Computed values

HSE06 gives Ni8Ga2Sb [C2/m] an average DOS within approximately ±0.4 eV of the Fermi level of 0.495 states/eV per atom. HSE06 predicts that Ta4Re2MoIr [Pmmm, No. 47] has an average DOS within approximately ±0.4 eV of the Fermi level of 0.280 states/eV per atom, a VRH shear modulus G of 151.3 GPa, a Hill Young's modulus EH of 386.9 GPa, a maximum zone-centre vibrational frequency of the computational cell of 260.2 cm^-1, a Poisson's ratio νH in the Hill approximation of 0.279 and a vL (polycrystal) of 5.271 km s⁻¹. mBEEF gives ScZrRuIr [F-43m] an average DOS within approximately ±0.4 eV of the Fermi level of 0.335 states/eV per atom. AM05 gives Mg4La2PdAu [Amm2, No. 38] an average DOS within approximately ±0.4 eV of the Fermi level of 0.629 states/eV per atom. PBEsol predicts that Pd substituting for Cr in L12 CrPt3 [Pm-3m] (12.5% Pd) has an average DOS within approximately ±0.4 eV of the Fermi level of 1.129 states/eV per atom, a spin polarisation of the electronic states near the Fermi level of 49.76 %, a total magnetic moment per cell of 16.91 μ_B and a largest on-site spin moment of 2.696 μ_B. SG4 predicts that WMoRu3Co3 [P-6m2, No. 187] has an average DOS within approximately ±0.4 eV of the Fermi level of 0.958 states/eV per atom. vdW-DF gives Hf substituting for Lu in LuPtAl [Pnma] (1 in 8) an average DOS within approximately ±0.4 eV of the Fermi level of 0.497 states/eV per atom. r2SCAN-L gives a gallium-for-aluminum substitution (Ga_Al) (4-fold site) in In4Al2N5As [Cm, No. 8] (1/6 substitution) an average DOS within approximately ±0.4 eV of the Fermi level of 0.067 states/eV per atom. r2SCAN+SOC gives a niobium-for-platinum substitution (Nb_Pt) in 1T-PtTe2 (16.7% Nb doping) an average DOS within approximately ±0.4 eV of the Fermi level of 0.351 states/eV per atom. rVV10 gives ZrTi4Se10 [P-3m1] an average DOS within approximately ±0.4 eV of the Fermi level of 0.404 states/eV per atom. r2SCAN predicts that W4Co8NiPt3 [I4/mmm, No. 139] has an average DOS within approximately ±0.4 eV of the Fermi level of 0.952 states/eV per atom and a WCo2Pt–WCo2Ni mixing energy (P4/mmm endmembers as reference) of 3.108 meV per atom. PBEsol gives a neutral vanadium antisite on the palladium site (site 1 of 4) in Hf2VPd9 [P4/mmm, No. 123] (supercell of 24 atoms) an average DOS within approximately ±0.4 eV of the Fermi level of 0.588 states/eV per atom, a spin polarisation of the electronic states near the Fermi level of 25.05 % and a largest on-site spin moment of 0.986 μ_B. PBEsol gives a manganese-for-scandium substitution (Mn_Sc) in YSc2Pt9 [P4/mmm, No. 123] (1/4 substitution) an average DOS within approximately ±0.4 eV of the Fermi level of 0.692 states/eV per atom, a spin polarisation of the electronic states near the Fermi level of 10.55 %, a total magnetic moment per cell of 4.134 μ_B and a largest on-site spin moment of 3.862 μ_B. r2SCAN gives an oxygen-for-nitrogen substitution (O_N) in Sr2N2I [C2/c, No. 15] (1/12 substitution) an average DOS within approximately ±0.4 eV of the Fermi level of 0.366 states/eV per atom. HSE06+D3(BJ) gives Sb substituting for Te in Pt2Se3Te [Pm] (1 in 4) an average DOS within approximately ±0.4 eV of the Fermi level of 0.158 states/eV per atom. optPBE-vdW predicts that CaMg2Co9 [R-3m] has an average DOS within approximately ±0.4 eV of the Fermi level of 1.230 states/eV per atom, a spin polarisation of the electronic states near the Fermi level of -63.54 % and a largest on-site spin moment of 1.604 μ_B. r2SCAN-L predicts that Hf substituting for Ti in Ti2GaC MAX phase [P63/mmc] (1 in 16) has an average DOS within approximately ±0.4 eV of the Fermi level of 0.383 states/eV per atom. WC gives W substituting for Nb in NbMo7 [P4/mmm] (1 in 4) an average DOS within approximately ±0.4 eV of the Fermi level of 0.581 states/eV per atom. HISS gives a boron-for-carbon substitution (B_C) in Hf4GeC2P [P-6m2, No. 187] (1/8 substitution) an average DOS within approximately ±0.4 eV of the Fermi level of 0.234 states/eV per atom. BEEF-vdW gives a silicon-for-germanium substitution (Si_Ge) (4-fold site) in Ca2Cu4PtGe3 [C222, No. 21] (1/9 substitution) an average DOS within approximately ±0.4 eV of the Fermi level of 0.417 states/eV per atom. PBEsol gives a neutral niobium vacancy (V_Nb) (site 3 of 3) in HfNb6AlC4 [P-6m2, No. 187] (supercell of 48 atoms) an average DOS within approximately ±0.4 eV of the Fermi level of 0.497 states/eV per atom. PBEsol gives a strontium-for-calcium substitution (Sr_Ca) (18-fold site) in CaPt3PdB [P6/mmm, No. 191] (16.7% Sr doping) an average DOS within approximately ±0.4 eV of the Fermi level of 0.439 states/eV per atom. optB88-vdW predicts that Ge substituting for Al in hcp Al [P63/mmc] (1.39% Ge) (remark: doubtful) has an average DOS within approximately ±0.4 eV of the Fermi level of 0.474 states/eV per atom. rev-vdW-DF2 gives a tin-for-selenium substitution (Sn_Se) (site 1 of 4) in 4H(a)-TaSe2 (1/32 substitution) (remark: doubtful: the cells may differ in a second way, such as a distortion that only some of them made, so their differences needn't come from the stated change) an average DOS within approximately ±0.4 eV of the Fermi level of 0.519 states/eV per atom.